Calculated properties

A Re atom occupying a Mg lattice site in magnesium oxide (net spin 2 μB at charge +3 and 3 μB at charge +2) was studied in HSE06, where its transition level above valence band (+3/+2) equals 1.08 eV and its transition level below conduction band (+3/+2) equals 5.46 eV.
Within HSE06, a Pd interstitial defect in zinc-blende ZnS in F$\bar{4}$3m (remark: a lower state may be missing; less sure for a partly filled d or f shell; the host's gap may be too narrow; this method missed its lab check) is found to have a transition level above valence band (+1/0) of 0.92 eV and a transition level below conduction band (+1/0) of 2.45 eV.